| compound | symmetry | system | method | remark | result |
|---|---|---|---|---|---|
| Pd6S | P-31c | Ni substituting for Pd, 1 in 36 | HSE06 | doubtful: it includes the strain energy of another functional's geometry | substitution energy E_sub 0.5 eV |
| tetragonal Ag2 Cl4 Zn1 | No. 82 | - | r2SCAN | - | heat of formation -0.9 eV per atom |
| hexagonal Ca3 N1 | No. 193 | C substituting for N (CN), 1 out of 6 | HSE06 | - | near-Fermi-level density of states (DOS, window half-width ≈ 0.4 eV) 0.396 states/eV per atom |
| monoclinic Al3 Ga4 N7 | No. 8 | Mn substituting for Al (MnAl) (site 2 of 3), 11.1% Mn doping | HISS | - | calculated widest DOS gap near the Fermi level EF 2.340 eV; calculated energy separation between the highest filled and lowest empty states 2.340 eV; total spin moment ms of the cell 4 μB; maximum atom-resolved spin moment 3.446 μB |
| (11-20) trigonal Cd2 Mg1 S1 Te2 surface | No. 156 | d_slab = 6.6 Å | HSE06 | - | CBM depth below vacuum 3.5 eV |
| Ta2NiAl3 | R-3m | Pb substituting for Al, 1 in 12 | PBEsol | - | substitution energy E_sub 2.6 eV |
| (0 1 0) orthorhombic Li1 Na1 Te1 surface | No. 62 | d_slab = 9.1 Å | LDA | - | surface energy 0.5 J/m^2 |
| Zr6C2NSe3 | C2/m | Cl substituting for Se (site 1 of 2), 1 in 9 | r2SCAN | - | substitution energy E_sub 0.4 eV |